amorphous form of InGaZnO4, H atom (of a hydroxyl; nearest O at 1.021 and 1.58 Å; its O has Ga at 1.88 Å (which has 4 O), Zn at 2.28 Å (5 O), In at 2.31 Å (3 O)) at interstitial H (charge -1; as a hydroxyl; nearest metals Ga at 2.3 Å, Ga at 2.5 Å, Zn at 2.8 Å, In at 2.9 Å and In at 3.0 Å) by LAK on r²SCAN geometries (remark: such values missed their lab check, which had only other elements; a learned potential made the glass; it may ionize in a larger cell; metals trap two of the electrons, and in HSE06 such forms are almost never as stable as charge +1; includes a lasting rearrangement of the glass) => nuclear quadrupole coupling constant C_Q of ²H 0.145 MHz, ηQ 0.04